Computed values

Within DFT (r2SCAN), MnAl3 in I4/mmm, tetragonal is found to have an rms Fermi velocity of 4.77 10⁵ m/s, an ωp,a of 4.28 eV, a plasma energy along the b direction of 4.28 eV and a plasma energy along the c direction of 3.36 eV.
The (212) surface of TiZnAl2 in P4/mmm was studied in r²SCAN+rVV10, where its surface energy equals 2.01 J m⁻².
Within the study of doping limits (r²SCAN, against HSE06's band edges), Pr2Zr3O8Br2 in Pbcn is found to have an n-type dopability limit below the conduction-band minimum (CBM) of 1.13 eV and a p-type Fermi level limit above Ev of 0.55 eV.
GeSiS3 in P21/c, monoclinic was studied in DFT (r2SCAN), where its mean atomic volume equals 24.6 Å3/atom.
Within DFT (r2SCAN), the (112) surface of orthorhombic MnCoSi in Pnma, orthorhombic is found to have a surface energy of 2.07 J m⁻².
The (11-21) surface of ZrCoSn in P-62m, hexagonal was studied in RPBE (remark: on the ZrCo side of (11−21), with the saddle 0.15 eV below the gas), where its dissociative adsorption barrier of gas-phase H2O (RPBE) equals 0.00 eV.
Within DFT (r2SCAN), YCr2Al20 in Fd-3m, cubic is found to have a net magnetic moment μ of 0.14 μ_B/atom.
Within DFT (r2SCAN), MgCdSi2P4 in I-42m is found to have a theoretical density of 3.14 g/cc, an E_compound − E_competing phases of 95 meV atom⁻¹ and an atomization energy per atom of 3.53 eV atom⁻¹.
Within r²SCAN, against HSE06's band edges, a vanadium dopant on a titanium site in Ruddlesden–Popper Sr3Ti2O7 in I4/mmm, tetragonal is found to have a donor level below the CBM of 1.15 eV, an acceptor ionization energy of 2.93 eV and an energy separation between the deepest defect level and the nearest band edge of 1.15 eV.
Within r²SCAN+rVV10, ThRu2P2 in Pnma, orthorhombic is found to have a calculated Eg of 0.28 eV.
The (001) surface of Sc5Bi4Se in I4/mmm was studied in RPBE, where its DFT-RPBE adsorption energy E_ads of N equals 0.40 eV.
Within DD-r²SCANH with spin-orbit coupling, SrGeSe2 in P21/c, monoclinic is found to have an excess of the smallest direct bandgap over the fundamental bandgap at the DD-r2SCANH level of 0.04 eV.
Within DFT (r2SCAN), ordered Zr0.25Ti0.75N in R-3m, rhombohedral is found to have a ΔEf of -1.90 eV atom⁻¹.
WZn7Ge8As12P4 in P1, triclinic was studied in DFT (r2SCAN), where its theoretical density equals 5.30 g/cc, its E_compound − E_competing phases equals 101 meV atom⁻¹ and its atomization energy per atom equals 3.19 eV atom⁻¹.
Within DFT (r2SCAN), a dilute O solute in Ga2Hf5N3 in R-3m is found to have a solution energy of O on the N site of -4.24 eV, a ΔH_sol(O on N site) at saturation of 1.15 eV and a change in supercell volume on replacing one nitrogen atom with oxygen of 0.2 Å3.
Al2SbP in I-42d was studied in r²SCAN+rVV10, without spin-orbit coupling, averaged at 300 K, over all directions, where its ⟨mh*⟩ equals 0.59 m_0.
CuMg2InSe4 in I-42m, tetragonal was studied in DFT (r2SCAN), where its net magnetic moment μ equals 0.00 μ_B/atom.
Within DFT (r2SCAN), the (110) surface of Hf2Pd3Zn in P4mm, tetragonal (remark: on (110), S nearest to Hf, H to Pd) is found to have a ΔE‡_diss(H2S*, r²SCAN) of 0.04 eV and an ETS for H2S dissociation in r2SCAN of -0.758 eV.
Within r²SCANh, Cu16Zn8Sn7CS32 in Cm, monoclinic is found to have a ΔEf of -0.54 eV atom⁻¹.
Ge5Te4Se in I4/mmm was studied in HSE06+D3, where its mean atomic volume equals 24.2 Å3/atom.
Within DFT (r2SCAN), the (110) surface of La8Ir24ZnGa15 in Cmm2 is found to have a surface energy of 1.62 J m⁻².
The (100) surface of Sr2GaSnN in P21/m, monoclinic was studied in DFT (r2SCAN), where its vacuum work function equals 1.99 eV.
Within DFT (r2SCAN), the (11-21) surface of NaBaYF6 in P3, trigonal is found to have a surface energy of 0.53 J m⁻².
Within PET-MAD, the (103) surface of LaNi2Ga5 in Immm, orthorhombic is found to have a MLIP molecular adsorption energy of H2S (MLIP-relaxed structures) of -0.94 eV.